Simulation summary

[DFT-r2SCAN] LaPtAgAl5 (Imm2): density of states at the Fermi level with spin-orbit coupling = 0.30 per eV per atom
[DFT-r2SCAN] NiWP8 (P-31c): density of states at the Fermi level with spin-orbit coupling = 0.17 per eV per atom, cohesive energy Ec including the spin-orbit interaction = 4.18 eV/atom